{"compound": "BeB12C2", "space_group": "R-3m", "method": "r²SCAN", "bandgap pressure coefficient α_P [meV/GPa]": 3.5, "computed band gap volume deformation potential [eV]": -0.80, "computed logarithmic volume derivative of the minimum direct bandgap [eV]": -0.47, "logarithmic volume derivative of the magnetic moment": 0.00, "bulk modulus (K) [GPa]": 228}
{"compound": "AlTiVO6", "space_group": "P42nm, No. 102", "method": "r²SCAN", "bandgap pressure coefficient α_P [meV/GPa]": -2.2, "computed band gap volume deformation potential [eV]": 0.48, "bulk modulus (K) [GPa]": 216}
{"compound": "Ca4SnSe5", "space_group": "C2/m, No. 12", "method": "r2SCAN+rVV10", "bandgap pressure coefficient α_P [meV/GPa]": -78.7, "computed band gap volume deformation potential [eV]": 4.25, "computed logarithmic volume derivative of the minimum direct bandgap [eV]": 4.11, "bulk modulus (K) [GPa]": 54.0}
{"compound": "Cr2Se3S", "space_group": "P3m1, No. 156", "method": "r2SCAN+rVV10", "bandgap pressure coefficient α_P [meV/GPa]": 10.0, "computed band gap volume deformation potential [eV]": -0.30, "computed logarithmic volume derivative of the minimum direct bandgap [eV]": -0.64, "logarithmic volume derivative of the magnetic moment": 0.61, "bulk modulus (K) [GPa]": 30.2}